Calculated properties

When Ti4NbC3N2 [No. 166] is calculated with DFT (r2SCAN), the Ti–C nearest-neighbor distance is 2.13 Å, the Ti–N nearest-neighbor distance is 2.16 Å and the Nb–C nearest-neighbor distance is 2.22 Å.
We ran DFT (r2SCAN) on Ti2Ru5GeB2 [No. 127] and found that its lightness (L*) is 78, its CIE a* is 1, its b* is 1 and its C* value in CIELAB color space is 2.